DFT results

## silicon dangling bond (three carbon neighbors) with added fluorine near the interface between SiO2 and the polar faces of 4H-SiC (model 3), 0.7 Å into the 4H-SiC from interface 1, the Si face, (0001), of 4H-SiC against SiO2
r2SCAN meta-GGA results
remark: one site in one model; shallow levels aren't counted; a lower structure may be missing
stable charge across the gap of 4H-SiC: 0.00 e